Simulation summary

Within hybrid DFT (HSE06), the complex formed by substitutional calcium on the gallium site and substitutional tin on the gallium site in gallium nitride (charge +1, spin 1/2, about C1 symmetry, nucleus: Ga with 4 N at 1.93 to 1.95 Å, 4.65 Å from the atom with the most spin) is found to have a net spin on the atom (in its Voronoi cell) of 0.004 electrons, a net p spin on the atom (in its PAW sphere) of 0.004 electrons and a net d spin on the atom (in its PAW sphere) of 0.002 electrons.

Within optB86b-vdW on r2SCAN geometries, migration of the iron interstitial in zirconium disilicide (Cmcm) (c < a < b setting) (remark: not checked against measurements) is found to have a migration barrier (within the (010) plane) of 3.92 eV, a upper bound on the migration barrier (in all three dimensions) of 5.08 eV and a solution energy at the highest saddle (against bulk Fe) of 2.89 eV.